Computed values

Calculations on a B substitutional on C neighboring a B substitutional on C in 4H-carborundum (4H polytype, charge -1, spin 1/2, on the quasi-cubic site of C and the quasi-cubic site of C, about Cs symmetry, nucleus: C with 4 Si at 1.88 to 1.91 Å, 3.1 Å from the atom with the most spin, mean of 2 alike) with DD-PBE0 on HSE06 geometries yield a carbon-13 contact hyperfine coupling of 16.1 MHz, a ¹³C anisotropic hyperfine parameter b (A∥ = a + 2b) of 4.82 MHz and a net spin within the atom's Voronoi cell of 0.046 electrons.